First-principles data

## TaW5CN5 (No. 156)
DFT-PBEsol results
enthalpy of formation: -0.1 eV/atom

## In2GaAs2Sb (No. 156)
PET-OMAD-S (machine-learned potential) results
enthalpy of formation: -0.1 eV/atom